DFT results

CuH (P63mc), -1.2% biaxial strain in the (0001) plane; DFT-LDA; electron effective mass: 0.46 electron masses
RbVBr6 (F-43m); r2SCAN meta-GGA; volume: 35 Å³ per atom
ZrSn2Te6 (P-31c); r2SCAN+D3(BJ); density: 6.314 g/cm³; mean distance to the nearest neighbour: 2.924 Å; lattice constant a: 7.262 Å; lattice constant c: 12.60 Å; mean distance from the Te site to its 3 nearest neighbours: 2.956 Å
α-oxygen, started as C2/c; rVV10+SOC; largest spin moment on one atom: 0.809 μB; largest orbital moment on one atom, in size: 0.000 μB; energy relative to the C2/m structure: -0.08 meV/atom
tetragonal ordered Mg₀.₂Cd₀.₈O (I4/m), -1% uniaxial strain along [100]; r2SCAN meta-GGA; energy relative to the unstrained cell: 0.641 meV/atom; uniaxial stress, positive in tension: -1.556 GPa
orthorhombic InPd₅ (Cmmm); HSE06 hybrid DFT; density of states within about 0.2 eV of the Fermi level: 0.486 states/eV per atom
monoclinic BiPt₂N₃ (P2₁); DFT (PBEsol); density of states within about 0.4 eV of the Fermi level: 0.307 states/eV per atom
CeZnIn (P63/mmc), +2.25% biaxial strain in the (11-20) plane; mBEEF; density of states within about 0.2 eV of the Fermi level: 1.352 states/eV per atom; spin polarisation near the Fermi level: 62.87 %; largest spin moment on one atom: 1.148 μB
tetragonal Co₄HfGe₆ (I-42m), -0.5% uniaxial strain along [110]; r2SCAN meta-GGA; volume: 15 Å³ per atom
trigonal FeC₆Ge₂N₆ (P-3), on the lattice of FeC6Sn2N6; SOGGA11; calculated smallest direct gap: 4.000 eV
tetragonal Sn₅NiU (P4/mmm); DFT-LDA; volume: 22 Å³ per atom
tetragonal PtFe₂Ti₃ (P4/mmm); DFT (PBEsol); density of states within about 0.2 eV of the Fermi level: 0.654 states/eV per atom; shear modulus (Hill average): 81.69 GPa; Young's modulus (Hill average): 216.9 GPa; elastic constant C11: 387.5 GPa; elastic constant C12: 89.59 GPa; elastic constant C13: 147.4 GPa
monoclinic C₈H₂F₄O₄ (C2/m), at 4.5 GPa; DFT-LDA (remark: doubtful); electron effective mass: 3.12 electron masses
CdSiP2 (I-42d), +0.75% biaxial strain in the (001) plane; DFT-LDA; hole mass (harmonic mean over directions): 0.251 m_e; vs expt.: unstrained CdSiP2 (chalcopyrite, I-42d): hole mass = 0.7 m_e
CrTi2HfN4 (R3m), at 4 GPa; r2SCAN meta-GGA; density of states within about 0.2 eV of the Fermi level: 0.299 states/eV per atom; spin polarisation near the Fermi level: -15.96 %; largest spin moment on one atom: 2.574 μB
trigonal AlIn₃NAs₃ (P3m1); WC; volume: 24 Å³ per atom
orthorhombic Sc₂SbSe (Pmmn); HSEsol; density of states within about 0.2 eV of the Fermi level: 0.364 states/eV per atom
Zr4PdNi (I422); DFT (PBEsol); lowest optical phonon at the zone centre (negative if imaginary): 115.6 cm⁻¹
tetragonal GaAg₅As (P4/mmm); PET-OMat-S (machine-learned potential); volume: 19 Å³ per atom
cubic Ti₂FeS₄ (F-43m); DFT-LDA; magnetic moment: 0.0 μB per atom
rhombohedral Fe₃Cr (R-3m); DFT (PBEsol); formation energy: 0.1 eV per atom
orthorhombic SnV₂ (Cmcm), on the lattice of V2Al; DFT (PBEsol); reflectance at 589 nm: 55.85 %; refractive index at 589 nm: 3.949; refractive index at 193 nm: 1.795; extinction coefficient at 193 nm: 2.326
hexagonal BeRbSb (P6₃/mmc); DFT (PBEsol) (remark: doubtful); static dielectric constant: 11
monoclinic NiLi₃H₆ (C2/m); PET-OMat-S (machine-learned potential) (remark: without LO-TO splitting); highest zone-center phonon: 1829 cm⁻¹
monoclinic InBN₂ (C2/m); HSE06@PBE; calculated smallest direct gap: 1.254 eV
Zn3Ga3Si2TaO14 (P321); HSE06 hybrid DFT; calculated smallest direct gap: 4.665 eV
trigonal Co₆RhRu₃ (P3m1), +3% uniaxial strain along [1-100]; DFT (PBEsol); mean transverse strain: -0.868 %
trigonal Ti₄GeSe₁₀ (P-3m1), on the lattice of Ti4SnSe10; GFN1-xTB (tight binding); density of states within about 0.4 eV of the Fermi level: 1.593 states/eV per atom
monoclinic Ir₂Cr (C2/m); BEEF-vdW; density of states within about 0.2 eV of the Fermi level: 1.009 states/eV per atom
cubic PbAu₆Sr₂ (Fm-3m); DFT (PBEsol); density of states within about 0.2 eV of the Fermi level: 0.314 states/eV per atom
Ca2ScTaO6 (P4/mmm); DFT (PBEsol) (remark: doubtful); hole mass (harmonic mean over directions): 0.714 m_e
orthorhombic ordered Hf₀.₅Zr₀.₅S (Pmma); DFT (PBEsol); formation energy: -1.7 eV per atom